Computed values

aluminium antimonide (space group R-3m), under 8 GPa pressure | DFT-PBEsol | frequency of the lowest Γ-point optical mode (negative values denote imaginary frequencies): 85.44 cm^-1
Ti4Si3Ge (space group Fmmm), +2.4% axial strain along [001] at fixed cross-section | DFT-PBEsol | electronic density of states near the Fermi level (within about 0.2 eV): 0.614 states/eV per atom | strain energy per atom: 3.738 meV/atom | axial stress under uniaxial loading (tensile positive): 3.427 GPa
SrPbHf2O6 (space group P42/mcm) | mBJ | electron band mass: 0.72 m_0
AuIn (space group P-3m1) | DFT-PBEsol | electronic density of states near the Fermi level (within about 0.2 eV): 0.399 states/eV per atom